DFT (r2SCAN) gives Ir1 Pd2 Te6(10-10) in P-31m, No. 162 (t_film = 6.2 Å) a calculated electronic band gap of 0.00 eV.

DFT (r2SCAN) gives a neutral vacant Mg site in ordered CaMg1.5Zn0.5 in P6_3/mmc, No. 194 (36 atoms per supercell) a near-Fermi-level density of states (DOS, window half-width ≈ 0.4 eV) of 0.558 states/eV per atom.

hybrid DFT (HSE06) gives a (100) film of BaAu3Ge (about 12 Å thick (on the ordered crystal's own axes), with Zn for the outermost Au) a calculated electronic band gap of 0.00 eV.

PBEsol+DMFT predicts that Ir1 Rh3 in Pm-3m, No. 221 has a maximum dynamically screened moment of a d shell in the paramagnetic state of 0.101 μ_B, a maximum short-time (τ = 0) d-shell moment of 1.308 μ_B and a quasiparticle mass enhancement 1/Z of 1.148.

hybrid DFT (HSE06) predicts that a neutral vacant Rh site in Ca1 O4 Rh3 in Pm-3n, No. 223 (32 atoms per supercell) (remark: doubtful: the average over energy may be far from the value at the Fermi level itself, and can even change the other way) has a near-Fermi-level density of states (DOS, window half-width ≈ 0.4 eV) of 0.430 states/eV per atom.

DFT (PBEsol) gives ordered ZnS0.5Se0.5 in Cm, No. 8 a calculated largest Eg near the Fermi energy of 1.442 eV and a calculated E_gap (HOMO-LUMO) of 1.442 eV.

DFT (PBEsol) gives Al substituting for Zn (site 3 of 3) in CaZn11 in I41/amd (1 in 22) an energy of substitution of 0.16 eV.

PET-OMat-S (machine-learned potential) gives C3 Cr2 Ta2 in C2/m, No. 12 a V/N of 11.0 A^3/atom.

hybrid DFT (HSE06) gives L-Mg2NF(001) (t_film = 10.0 Å) a calculated electronic band gap of 3.01 eV.

vdW-DF-C09 gives a Li-for-Ag substitution (site 2 of 4) in Ag5 Al3 in I4mm, No. 107 (20% Li doping) a near-Fermi-level density of states (DOS, window half-width ≈ 0.4 eV) of 0.257 states/eV per atom.

hybrid DFT (HSE06) predicts that LaPd2F8 in C2/m (remark: doubtful: a missing or small moment may come from starting with too little spin, or none) has a near-Fermi-level density of states (DOS, window half-width ≈ 0.4 eV) of 0.203 states/eV per atom.

r2SCAN+D3(BJ) predicts that Al2 In1 Se3 in C2/m, No. 12 (remark: doubtful) has an electron effective mass m* of 0.32 m0.

DFT (r2SCAN) gives a neutral vacant As site (site 2 of 6) in Al1 As6 In6 Sb1 in R3m, No. 160 (42 atoms per supercell) a calculated E_gap (HOMO-LUMO) of 0.000 eV.

BLYP predicts that Cl5 Co1 La4 in C2/m, No. 12 (remark: doubtful: it includes the strain energy of another functional's geometry) has an enthalpy of formation of -1.79 eV per atom.

v2-sregTM gives a (10-10) film of TaMoFe4 (about 8 Å thick) a net magnetic moment μ of 0.91 μ_B/atom.

PET-MAD-S 1.6 (machine-learned potential) gives Cu1 Ga1 Pt4 in C2/m, No. 12 a min. optical phonon freq. at Γ (imag. as negative) of 60.20 cm-1.